- ordered Mg0.25Zn0.75Se0.5Te0.5 in P3m1, No. 156: vdW-DF-cx elastic stiffness c13 31.05 GPa, elastic stiffness c33 91.70 GPa, elastic stiffness c44 11.60 GPa, νH 0.345, polycrystalline longitudinal sound velocity 3.775 km/s, S-wave velocity of the polycrystalline material 1.837 km/s
- Bi3O4I in P4/mmm, No. 123: DFT-LDA elastic stiffness c13 40.36 GPa, elastic stiffness c33 80.98 GPa, elastic stiffness c44 31.51 GPa, νH 0.275, polycrystalline longitudinal sound velocity 3.680 km/s, S-wave velocity of the polycrystalline material 2.049 km/s